SnSiSe3 (P21/c) by r2SCAN+rVV10 → formation energy per atom -0.48 eV atom⁻¹
MgGaInSe2Te2 (C2) by r2SCAN → formation energy per atom -0.76 eV atom⁻¹
Mg2Ga2PN (Imma) by PET-OMAD-S (machine-learned potential) → formation energy per atom -0.31 eV atom⁻¹
MgCu2SiS4 (I-42m) by LDA → formation energy per atom -0.84 eV atom⁻¹
AsPTe3 (P2/m) by HSE06+D3(BJ) → formation energy per atom 0.10 eV atom⁻¹
Al5P2AsSb2 (R3m) by PBEsol → formation energy per atom -0.30 eV atom⁻¹
ZnTaPt2 (Pmm2) by PET-OMAD-S (machine-learned potential) → formation energy per atom -0.55 eV atom⁻¹
MgZnGe2As4 (I-4) by WC → formation energy per atom -0.17 eV atom⁻¹
NbAuB (P-62m) by MS1 (remark: doubtful: it includes the strain energy of another functional's geometry) → formation energy per atom -0.03 eV atom⁻¹
Mn2PdGe (P4/mmm) by HSE06 → formation energy per atom -0.40 eV atom⁻¹
LaAlF6 (Fm-3m) by RPA@r2SCAN → formation energy per atom -4.01 eV atom⁻¹
Bi2Cl2I3Br (P1) by LDA → formation energy per atom -0.94 eV atom⁻¹
MoNb5N6 (P-6m2) by MACE-MPA-0 (machine-learned potential) → formation energy per atom -0.93 eV atom⁻¹
ordered Ba0.25Ca0.75Al2 (P3m1) by rev-vdW-DF2 (remark: doubtful: it includes the strain energy of another functional's geometry) → formation energy per atom -0.31 eV atom⁻¹
La2Ni3P4 (P-4m2) by OFR2 (remark: doubtful: it includes the strain energy of another functional's geometry) → formation energy per atom -1.09 eV atom⁻¹
TiNi2Pb (Fm-3m) by optB88-vdW → formation energy per atom -0.14 eV atom⁻¹
VInO3 (R-3) by r2SCAN → formation energy per atom -2.19 eV atom⁻¹
MgY2ScN (P4/mmm) by HSE06 → formation energy per atom -0.84 eV atom⁻¹
Cs2AuBr (R3m) by r2SCAN → formation energy per atom -1.20 eV atom⁻¹
SrPbAlNbO6 (F-43m) by r2SCAN → formation energy per atom -2.88 eV atom⁻¹
2H-NbSe2 by HSE06 (remark: doubtful: it includes the strain energy of another functional's geometry) → formation energy per atom -0.97 eV atom⁻¹
Ba2CdBiAs (Cmc2_1) by MACE-MPA-0 (machine-learned potential) → formation energy per atom -0.85 eV atom⁻¹
Sr2AgMg (Amm2) by BEEF-vdW → formation energy per atom -0.18 eV atom⁻¹
Pt5InAs (P4/mmm) by TM → formation energy per atom -0.37 eV atom⁻¹
Y2Ag2Te3Se (Cm) by PET-MAD-S 1.6 (machine-learned potential) → formation energy per atom -1.19 eV atom⁻¹
Al5N3O3 (Pmm2) by r2SCAN → formation energy per atom -2.28 eV atom⁻¹
Y2Si3 (Imm2) by PBEsol → formation energy per atom -0.70 eV atom⁻¹
BaCa2Mg (P4/mmm) by r2SCAN-L → formation energy per atom 0.00 eV atom⁻¹
Zr2CuSn (P4/mmm) by LAK → formation energy per atom -0.24 eV atom⁻¹
Pb2CdSn3Te6 (C2/m) by MS0 → formation energy per atom -0.28 eV atom⁻¹
Ni2AgSn (Cmcm) by HSE06 (remark: doubtful: it includes the strain energy of another functional's geometry) → formation energy per atom -0.06 eV atom⁻¹
SrYAuSeTe2 (Cmcm) by HSE06 → formation energy per atom -1.47 eV atom⁻¹